gas-phase ligand-exchange reaction Ti(CH₃)Cl₃ + BH₃ → TiH(CH₃)Cl₂ + BH₂Cl by r2SCAN-D4//ωB97X-D3(BJ) (remark: not checked against measurements) -> heat of reaction ΔH at 298 K 99.5 kJ/mol